HISS gives a Mg3Se2Te(010) slab [Cc] (6.5 Å slab) a calculated band gap of 3.67 eV.

HSE06 hybrid DFT predicts that the (010) surface of InGaTe3 [Cc] (19.2 Å film) has a mean distance to the nearest neighbour of 2.639 Å, a distance between the film's outermost nuclei of 18.05 Å and a shortest distance between two atoms of 2.552 Å.

HISS+SOC predicts that the (010) surface of BiAs3Se6 [P21/m] (3.8 Å film) has a calculated band gap of 2.21 eV.

r²SCAN+rVV10 gives a ZrTa2C3(001) slab [I4/mmm] (20.3 Å slab) a work function of 3.70 eV.

r2SCAN meta-GGA gives neutral Bi(Au) (site 2 of 2) in Au4In10Bi [P-1] (supercell size: 30 atoms, reference: pure elements) a formation energy of 1.67 eV.

DFT (PBEsol) gives Hf(Sc) (11-fold site) in Sc6RuP2 [P31m] (substitution level 1/18) a density of states within about 0.4 eV of the Fermi level of 0.969 states/eV per atom.

r2SCAN meta-GGA predicts that neutral V(Ag) (next to 8 Ag, 4 Mg and 2 Y) in MgY2Ag5 [I4/mmm] (calculated in a cell of 32 atoms) has a density of states within about 0.4 eV of the Fermi level of 0.514 states/eV per atom.

HISS gives a CoNiCu2(11-20) slab [R3m] (6.2 Å slab) a calculated band gap of 0.00 eV.

r²SCAN+SOC predicts that an AgInSn3(001) slab [C2/m] (11.6 Å slab) (remark: doubtful: it includes the strain energy of another functional's geometry) has a surface energy of 0.40 J/m2.

r2SCAN meta-GGA predicts that the (001) surface of Sc3Ag2Ga4 [C2/m] (21.8 Å film) has a density of states within about 0.2 eV of the Fermi level of 0.488 states/eV per atom.

DFT (PBEsol) predicts that neutral Nb(i) in HfNbInC [P-3m1] (supercell size: 32 atoms, reference: pure elements) has a formation energy of 5.40 eV.

HSE06 hybrid DFT gives BaSrSi [Pnma] a calculated band gap of 0.35 eV.

PBEsol+SOC predicts that a ScCoH3(100) slab [Cmcm] (3.4 Å slab) has an ionization potential of 2.94 eV.

MVS gives the (110) surface of VN [I41md] (7.5 Å film) an electron affinity of 2.94 eV.

r2SCAN meta-GGA gives RhBi4 [C2/m] a density of states within about 0.4 eV of the Fermi level of 0.511 states/eV per atom.

DFT (PBEsol) predicts that RbScF2Cl2 [P4/mmm] has a shear modulus (Hill average) of 23.43 GPa, a Young's modulus (Hill average) of 59.81 GPa, an elastic constant C11 of 131.3 GPa, an elastic constant C12 of 13.42 GPa, an elastic constant C13 of 15.79 GPa and an elastic constant C33 of 66.79 GPa.

PET-OMat-S (machine-learned potential) gives V2Se3 [P-1] (remark: not the ground state) a volume of 18.9 Å³/atom.

PET-OMat-S (machine-learned potential) predicts that a FePtCu(100) slab [Imm2] (5.4 Å slab) has a surface energy of 1.92 J/m2.

DFT (PBEsol) gives a ZnInF6(11-20) slab [R-3] (10.5 Å slab) a work function of 9.92 eV.

DD-r²SCANH predicts that K2ScSbTe4 [P2/m] has a calculated widest gap near the Fermi level of 1.704 eV and a calculated gap between filled and empty levels of 1.704 eV.

DFT (PBEsol) predicts that neutral V(P) (site 1 of 5) in In3Ga5P5As3 [Pmm2] (supercell size: 32 atoms, reference: pure elements) has a formation energy of 2.57 eV.

r2SCAN meta-GGA gives neutral V(Mn) in MnB2GeO6 [R-3] (calculated in a cell of 40 atoms) a mean outward shift of the defect site's first shell of neighbours of 0.100 Å and a largest shift of a host atom of 0.184 Å.

HSE06+D3(BJ) gives cobalt dioxide [R-3m] a largest spin moment on one atom of 1.083 μB.

r2SCAN meta-GGA gives ZrSb [Cmcm] a formation energy of -0.82 eV/atom.